Calculated properties

hydroxylated monoclinic ZrO2(-111), with 4.5 bridging OH per nm², surface Zr atom (bonded to 6 O, and to Cl of the adsorbate; 1.6 Å below the adsorbate-free surface's top heavy atom; one of 2 alike) beside the adsorbed product of the step O-H* + BCl3 → O-BCl2* + HCl, coverage 0.75 per nm² | r²SCAN ΔSCF on r²SCAN+rVV10 geometries (remark: its lab check passed, but had no case like this; the product may have lower forms; less sure for a transition metal in a compound) | Zr 3d5/2 binding energy shift relative to the substrate peak: 0.07 eV | Zr 3d5/2 initial-state shift vs. the substrate line: -0.02 eV | final-state contribution to the Zr 3d5/2 core-level shift relative to the substrate peak: 0.09 eV